DFT results

Crystal, Symmetry, System, Method, Remark, Heat of formation [eV atom⁻¹]
Zn₃GeSe₄, -, two-dimensional (2D) nanosheet, PBE, -, -0.1
trigonal PdCo₂, P3̄m1, -, PET-OMat-S (machine-learned potential), -, 0.1
lead(II) oxide, -, two-dimensional (2D) nanosheet, LDA, -, -1.3
monoclinic Y₂Sc₃GaN₆, Cm, -, PBEsol, doubtful: it includes the strain energy of another functional's geometry, -1.7